DFT results

copper(II) selenide (P4/nmm), -2.25% [100] uniaxial strain, lateral dimensions fixed by PBE+D3(BJ) → N(E) within ~0.2 eV of EF 0.657 states/eV per atom, average electron speed at the Fermi level 4.879 10⁵ m/s, strain-induced change in total energy 2.747 meV atom⁻¹, uniaxial normal stress (compression negative) -1.922 GPa
Na2ZnO2 (Ibam) by MACE-MPA-0 (machine-learned potential) → softest optical mode frequency at q = 0 (negative if unstable) -65.25 1/cm
Zr3Fe4Sb2 (P-62m), pressure: 1.5 GPa by GGA-PBE → N(E) within ~0.2 eV of EF 0.793 states/eV per atom
CaSnO2 (P4mm) by rev-vdW-DF2 (remark: doubtful) → directionally averaged hole effective mass (harmonic mean) 1.073 m0